Computed values

Compound & Space group & Case & experiment & Theory & Remark & Result \\
\hline
W2IrPt & P4/mmm & - & - & GGA-PBEsol & - & ΔH$_{f}$ -0.3 eV atom⁻¹ \\
ZnCd$_{2}$Se$_{3}$ & Cmc2$_{1}$ & (110) slab, 4.1 Å slab & - & PBEsol+D3 & - & VBM depth below vacuum 5.9 eV \\
Bi$_{4}$Mg$_{5}$Sr & P$\bar{3}$m1 & lanthanum-on-strontium substitution, site fraction 1/4 & - & AM05 & - & calculated HOMO-LUMO gap 0.000 eV \\
Mg2MnPd3 & P-3m1 & - & - & SevenNet-l3i5 (machine-learned potential) & not the ground state & K$_{0}$ 106 GPa \\
Zr$_{2}$Hf$_{2}$CN & Cmmm & (100) slab, 15.1 Å slab & - & r2SCAN+SOC & doubtful: it includes the strain energy of another functional's geometry & surface energy 2.2 J/m^2 \\
Ag$_{7}$Pd$_{2}$Ba$_{3}$ & C2/m & neutral palladium monovacancy, vs. pure elements, 36 atoms/cell & - & HSE06 & doubtful: it includes the strain energy of another functional's geometry & ΔE$_{f}$ 0.9 eV \\
AlZn$_{2}$SrSi & I4mm & (100) slab, 4.2 Å slab & - & HSE06 & - & calculated band gap E$_{g}$ 0.0 eV \\
Au & I4/mmm & Ga substituting for Au, 1 in 36 & - & GAM & - & electronic density of states near the Fermi level (within about 0.4 eV) 0.275 states/eV per atom \\
GaIr$_{2}$Ti$_{8}$ & C2/m & (110) slab, 8.2 Å slab & - & HISS & - & calculated band gap E$_{g}$ 0.0 eV \\
PbSrSe$_{2}$ & P4/mmm & bismuth-on-lead substitution, site fraction 1/8 & - & LDA & doubtful & net spin magnetisation per cell 0.249 μB; maximum spin magnetic moment on a single atom 0.063 μB \\
rubidium bisulfide & R3m & - & RbHS (R-3m): formation enthalpy = -62.4 kcal/mol (298 K) & r²SCAN & - & ΔH$_{f}$ -0.9 eV atom⁻¹ \\
Sc$_{4}$As$_{3}$Te & P6$_{3}$/mmc & - & - & GGA-PBEsol & - & K$_{0}$ 87 GPa \\
Ba3Hf2O7 & I4/mmm & Lu substituting for Hf, 1 in 4 & - & r²SCAN & - & maximum spin magnetic moment on a single atom 0.208 μB \\
Sn$_{2}$Pb$_{3}$SSe$_{4}$ & I4/mmm & (100) slab, 4.2 Å slab & - & optB88-vdW & doubtful: it includes the strain energy of another functional's geometry & surface energy 0.3 J/m^2 \\
SnPd$_{3}$Mg$_{2}$ & C2/m & - & - & SG4 & - & V/N 16 A^3/atom \\
Au$_{4}$Ni$_{3}$ & I4/mmm & palladium-on-gold substitution (13-fold site), site fraction 1/20 & - & r²SCAN & - & ΔE$_{sub}$ -0.3 eV \\
Cu$_{3}$Sr$_{2}$O$_{5}$ & Cmmm & indium-on-copper substitution (site 1 of 2), site fraction 1/12 & - & GGA-PBEsol & - & electronic density of states near the Fermi level (within about 0.4 eV) 0.210 states/eV per atom \\
γ2-Al$_{8}$Mn$_{5}$ & R3m & lithium-on-aluminum substitution (next to 7 Al and 5 Mn), site fraction 1/16 & - & GGA-PBEsol & doubtful & ΔE$_{sub}$ 1.1 eV \\
Bi$_{2}$AuPd$_{5}$ & I4/mmm & - & - & GGA-PBEsol & - & V/N 17 A^3/atom \\
SnSb$_{3}$Te$_{6}$ & - & 2D sheet & - & BEEF-vdW & - & vacuum work function 5.1 eV \\
Cd3ZnS4 & P3m1 & Ga substituting for Zn (site 1 of 2), 1 in 6 & - & PET-OMat-S (machine-learned potential) & - & ΔE$_{sub}$ 0.8 eV \\
SnGa$_{2}$Pt$_{2}$Y$_{2}$ & P1 & - & - & PET-MAD-S 1.6 (machine-learned potential) & - & K$_{0}$ 102 GPa \\
Sc$_{2}$SbSe & P$\bar{6}$m2 & bismuth-on-antimony substitution, site fraction 1/12 & - & TASK & - & electronic density of states near the Fermi level (within about 0.4 eV) 0.418 states/eV per atom \\
SnNiSc & F$\bar{4}$3m & (110) slab, 10.8 Å slab & - & r²SCAN & - & vacuum work function 3.9 eV \\